Computed values

compound, symmetry, system, functional, remark, total-energy difference E − E(ordered P4̄m2) [meV per atom]
cubic InAlSb₂, F4̄3m, -, SevenNet-0 (machine-learned potential), -, 3.591
orthorhombic Cu₃Ru₃Sc₂C₂, Pmmm, -, revPBE, doubtful: it includes the strain energy of another functional's geometry, 0.862
LiAlI4, Pban, -, PBE+D3(BJ), -, -254.0
cubic Ga₂PAs, F4̄3m, -, vdW-DF-cx, doubtful: it includes the strain energy of another functional's geometry, 1.784
tetragonal TiSi₃O₈, I4̄2d, I212121 ordering, r2SCAN meta-GGA, -, -15.06
monoclinic GaAlPAs, C2, -, DFT (PBEsol), -, 1.017
tetragonal ZrHf₃O₈, I4̄2m, -, TPSS, doubtful: it includes the strain energy of another functional's geometry, 0.469
orthorhombic AlGaN₂, Ima2, -, PBE+D3(BJ), doubtful: it includes the strain energy of another functional's geometry, 3.361